Simulation summary

The model's 31 Al atoms bonded to four O in the amorphous Al2O3 in a stack of Al2O3 (amorphous) contacted on both sides by TaN(001) was studied in PBEsol on r2SCAN geometries (remark: atoms' shifts narrowly missed their lab check; one small model of the interface; the stack has a lower, rebuilt form; the shift's zero is unsure by a few tenths of an eV; the frozen core made Al's shifts 12% off in test molecules), where its mean initial-state Al 2p binding-energy shift (relative to the mean line 3 to 5.5 Å from the metal in the amorphous Al2O3) equals -0.04 eV, its lowest initial-state Al 2p binding-energy shift (relative to the mean line 3 to 5.5 Å from the metal in the amorphous Al2O3) equals -0.75 eV and its highest initial-state Al 2p binding-energy shift (relative to the mean line 3 to 5.5 Å from the metal in the amorphous Al2O3) equals 0.54 eV. Within harmonic transition-state theory on r2SCAN+rVV10//rev-vdW-DF2, SiH3Cl(ads) → SiH3(ads) + Cl(ads) over EtCp-precovered (1.9 per nm²) Ni/Si-terminated NiSi(111) (cell cross-section 1.54 nm^2) (remark: the same calculation in rev-vdW-DF2 missed its lab check on clean surfaces' barriers) is found to have a log10 of the backward rate constant in s⁻¹ (300 °C, per site at unit coverages) of -1.2 and a log10 of the reaction probability per collision from the gas (300 °C, if the layer doesn't block it) of -0.3. Within HISS, an O vacancy near the interface of SiO2 on the polar faces of 4H-SiC (model 3) (2.3 Å into the amorphous SiO2 from interface 2, the C face, (000-1), of 4H-SiC against SiO2, at a site bonded to 2 Si, Fermi level at the VBM of 4H-SiC, against O2 molecules) (remark: one site in one model; not checked against measurements) is found to have a formation energy (charge +2) of 5.85 eV, a formation energy (charge +1) of 6.12 eV and a formation energy (charge 0) of 5.72 eV. Within r2SCAN+rVV10 on rev-vdW-DF2 geometries, an ordered monolayer of the thiol C6H5F9S (R-SH → RS* + H*, R = 1H,1H,2H,2H-perfluorohexyl, H* on a surface anion) on bare TiO2(110) in the rutile structure (coverage 3.49 molecules nm⁻², 2 per surface cell) (remark: not checked against measurements; sensitive to the slab's thickness; protons moved, so the layer isn't quite the equation's product) is found to have a reaction energy per molecule (from the uncoated surface and the gas, negative if favourable) of -1.49 eV. Within DFT (LDA), the perovskite compound NaTaO3 ((001)-oriented film under +2% biaxial strain, space group Amm2, pseudocubic axes with a ≤ b, monodomain at 0 K and constant strain) (remark: the same calculation in r2SCAN+rVV10 missed its lab check; the cell is polar, so this may be a frozen ferroelectric's response; its symmetry isn't settled; the soft mode is very sensitive to the pseudopotentials) is found to have a permittivity between fields of ±1 MV/cm (normal to the film) of 76.6, a polarization induced by 1 MV/cm (normal to the film) of 6.69 μC/cm² and an energy density stored at 1 MV/cm (normal to the film) of 3.10 J/cm³. Within r2SCAN+rVV10 on r2SCAN geometries, interstitial Ru in amorphous TiSi2O6 (0 charge state, average over supercells) (remark: not checked against measurements; a learned potential made the glass; an electronic state is unsure; charge or spin leaves the guest in some cells; a saddle is unconfirmed; a lower path may be missing) is found to have a barrier to migrate 10 Å from its lowest site of 1.59 eV. Within TASK on r2SCAN geometries, Ca-doped InP (F-43m, 6.25% of In sites substituted, 1.2×10²¹ cm⁻³) (neutral dopants in a periodic supercell, lattice constants fixed at the undoped r2SCAN+rVV10 values, without SOC) (remark: not checked against measurements) is found to have a band velocity relative to the undoped band's (corrected for the array's band folding, at the Fermi surface) of 0.71, a spectral weight kept by the unfolded band (at the Fermi surface) of 77 %, a share of the band on Ca (at the Fermi surface) of 3.5 % and a share of the band on the replaced atom before doping (at the Fermi surface) of 1.6 %. Within ωB97M-V/SMD//B3LYP-D4, the aqueous Si(OH)3-H + H2O reaction (Si–H cleavage assisted by H3PO4) (3 additional explicit water molecules, 1 M etchant, associative mechanism) (remark: this method missed its lab check) is found to have a Gibbs energy of the reactant complex relative to the separated reactants (25 °C) of 20.6 kJ/mol, a Gibbs energy of the intermediate relative to the separated reactants (adduct, 25 °C) of 62.0 kJ/mol, a Gibbs energy of the second transition state relative to the separated reactants (Si-H breaks and 4 H transfers, 25 °C) of 105.2 kJ/mol and a Gibbs energy of the product complex relative to the separated reactants (25 °C) of -52.5 kJ/mol. Within r2SCAN+rVV10, a 5-atom Bi nanocluster on β-Si3N4(10-10) whose surface holds 4.5 NH2 and 4.5 NH per nm² (most stable three-dimensional or standing geometry) is found to have a shortest Bi-Bi distance within the cluster of 2.99 Å, a shortest distance to a surface H atom of 3.02 Å, a net Bader charge on the cluster of 0.08 e, a net Hirshfeld spin moment on the cluster of 0.9 μB and an adhesion energy against the free cluster frozen in this shape (positive if bound) of 0.91 eV. Within B3LYP-D4/C-PCM with no outer waters, [V(H2PO4)(H2O)5]2+ in water (octahedral, triplet, ligand bound by 1 phosphoryl O, protonated at phosphoryl O ×2; ligand, in any protonation state: phosphate) is found to have a bond length from V to the ligand's phosphoryl O of 1.928 Å, a shortest bond length from V to water of 2.031 Å and a longest bond length from V to water of 2.055 Å. Within HSE06 ΔSCF on r2SCAN+rVV10 geometries, a surface Si atom (bonded to H, Si and 2 Ge; 0.5 Å below the adsorbate-free surface's top heavy atom) beside reacted AsH3 (split into AsH2 (on Si) and H (on Si)) on clean, dimerized Si0.5Ge0.5(100) with p(2x2) dimer buckling (θ = 0.82 nm⁻²) (remark: its lab check passed, but had no case like this; one random arrangement of the alloy; other products may be lower) is found to have a core-level Si 2p3/2 binding energy (from the vacuum level of the adsorbate-free surface, calibrated to one measured line) of 104.39 eV and a core-level Si 2p3/2 binding-energy shift (relative to the substrate's own line) of 0.17 eV. Within r2SCAN-D4/SMD//B3LYP-D4, the aqueous cleavage of the Ge-Si bond of Ge(SiH3)(OH)2-SiH3 (a cluster model of SiGe) by HF2⁻ (6 further explicit waters, etchant at 1 mol/L, associative path) (remark: this method missed its lab check; ωB97M-V's barriers for Ge and SiGe are far above those from measured etch rates) is found to have a Gibbs energy barrier at 25 °C (largest rise from the reactants or any minimum reached first) of 133.6 kJ/mol and a log10 of the Eyring rate per bond in s⁻¹ (25 °C, 1 mol/L of etchant) of -10.6. Within HSE06-D3(BJ)//r2SCAN+rVV10, a neutral C atom on As's site in clean GaAs(001)-c(4×4)β, strained by −3.0% in its plane (1.20 nm² cell) (remark: r2SCAN+rVV10 missed its lab check; its electronic state is in doubt) is found to have a segregation energy from the eighth atomic layer to the top atomic layer (negative if favourable) of 0.32 eV, a segregation energy from the eighth atomic layer to the second atomic layer (a fourfold site next to two anions) (negative if favourable) of 0.18 eV, a segregation energy from the eighth atomic layer to the second atomic layer (a threefold site next to one anion) (negative if favourable) of 0.13 eV, a segregation energy from the eighth atomic layer to the fourth atomic layer (negative if favourable) of -0.44 eV and a segregation energy from the eighth atomic layer to the sixth atomic layer (negative if favourable) of 0.04 eV. The reaction O-H* + InMe3 → O-InMe2* + CH4 (first ligand exchange) on AlN(10-10) fully covered by OH on the top Al sites and H on the top N sites, one per site (periodic surface cell, 0.93 nm²) was studied in transition-state theory on RPBE//r2SCAN+rVV10 (remark: r2SCAN+rVV10 missed its lab check on barriers), where its log10 of the rate of crossing the barrier in s⁻¹ (from the gas at 1 Torr, per free site, 100 °C) equals -10.9, its log10 of the rate of crossing the barrier in s⁻¹ (from the gas at 1 Torr, per free site, 200 °C) equals -8.7, its log10 of the rate of crossing the barrier in s⁻¹ (from the gas at 1 Torr, per free site, 300 °C) equals -7.3 and its log10 of the rate of crossing the barrier in s⁻¹ (from the gas at 1 Torr, per free site, 400 °C) equals -6.3. A recoiling Si atom in SiC in P63mc (4H polytype, on one of the polytype's inequivalent sites, bonded to 4 C, 192-atom cell at 0 K, kicked about 3° off [11-20], 37° from pointing at a bonded neighbour, on a line that passes 0.2 Å from the Si atom 3.1 Å ahead, one trajectory after a recoil of 56.3 eV) was studied in r2SCAN molecular dynamics, where its potential energy over the perfect crystal's (at 3.44 fs) equals 5.95 eV, its potential energy over the perfect crystal's (at 5.2 fs) equals 10.80 eV, its potential energy over the perfect crystal's (at 7.71 fs) equals 14.46 eV, its potential energy over the perfect crystal's (at 11.21 fs) equals 26.40 eV, its potential energy over the perfect crystal's (at 16.75 fs) equals 23.86 eV and its potential energy over the perfect crystal's (at 24.91 fs) equals 29.53 eV. Within PBEsol ΔSCF on r2SCAN geometries, a complex of magnesium incorporated on the hafnium sublattice and zirconium incorporated on the hafnium sublattice (MgHf–ZrHf) in monoclinic hafnium oxide (charge -2, atom: O with 1 Zr at 1.99 Å, 1 Hf at 2.07 Å and 1 Mg at 2.07 Å, 2.0 Å from the defect) (remark: such values missed their lab check) is found to have a core-level O 1s binding-energy shift (relative to the same site in the perfect crystal) of -0.91 eV and a core-level O 1s binding-energy shift (relative to the mean over O's sites in the perfect crystal) of -1.14 eV.